Computed values

InP in F-43m, no. 216, Mn dopant on the In sublattice at the P-core Lomer dislocation (pure edge), Burgers vector 1/2⟨110⟩, line along ⟨110⟩, glide plane (001), core structure: 5/7 ring, one defect per 16.7 Å of line by r2SCAN (remark: not checked against measurements; the crystal between the cell's cores is strongly sheared) -> bulk defect level (0/-1) above Ev 0.17 eV
ferroelectric o-phase (Pca21) Hf0.5Zr0.5O2 (001) layer between two grounded Ti-terminated TiN (111) contacts, 8 cation planes thick, ordered alloy, rock-salt TiN strained to fit the film, abrupt single-domain model, polarization counted from cubic fluorite, with Ta in place of all the outermost cations and 1/2 O added for each outermost cation at its top interface, polarized away from the top interface by TASK on r²SCAN+rVV10 geometries (remark: the same calculation in HSE06 missed its lab check; the film became distorted at an interface) -> n-type Schottky barrier with polarisation pointing away from the interface 1.57 eV, n-type SBH (polarization into the interface) 0.50 eV, hole injection barrier at the electrode from which the polarization points away 3.73 eV, EF − EV at the interface that the polarisation points towards 4.80 eV
amorphous In-Ga-Zn oxide (In:Ga:Zn = 3:1:2), hydroxyl's H at interstitial H (charge +1) by HSE06 on r²SCAN geometries (remark: such values missed their lab check, which had only other elements; a learned potential made the glass; some sites aren't minima in HSE06; some sites include a lasting rearrangement of the glass) -> absolute ²H quadrupole coupling constant C_Q, averaged over 29 sites 0.242 MHz, min abs(C_Q) for ²H over 29 sites 0.104 MHz, ²H quadrupole coupling e²qQ/h (C_Q), largest magnitude among 29 sites 0.306 MHz, standard deviation (1σ) of the magnitude of the ²H quadrupolar coupling constant C_Q over 29 sites 0.048 MHz, average absolute value of C_Q(²H) across the 9 O–H sites whose O has 2 In and 1 Zn bonded neighbors 0.239 MHz
gas-phase reaction AlMeCl2(NCMe) → AlMeCl2 + MeCN, NCMe: acetonitrile by a collision-limit estimate on ωB97M-V//PBE0-D3(BJ) (remark: not checked against measurements) -> upper limit of log10 k∞ (k∞ in s⁻¹) at 200 °C 6.9, upper limit of log10 k∞ (k∞ in s⁻¹) at 300 °C 8.7, upper limit of log10 k∞ (k∞ in s⁻¹) at 400 °C 10.0